Computed values

At the mBJ level, wurtzite AlN (P6$_{3}$mc, no. 186) (+3% strain applied along the [11$\bar{2}$0] axis) shows an electron effective mass m* of 0.33 m_0.

Experiment gives TiO2 (anatase, I41/amd) at ambient pressure an electron mass of 1 m_e (approximate). According to PBE, anatase TiO2 (I41/amd) (at 7.5 GPa) has an electron effective mass m* of 0.57 m_0.

Measurements on SiC (cubic, F-43m) at ambient pressure find an electron mass of 0.345 m_e (average mass at X valley). According to GFN1-xTB (tight binding), 3C-SiC (F-43m) (at 6 GPa) has an electron effective mass m* of 0.42 m_0.

According to r²SCAN, antifluorite Rb$_{2}$Se ((001)-plane biaxial strain: -1.5%) has an electron effective mass m* of 0.33 m_0.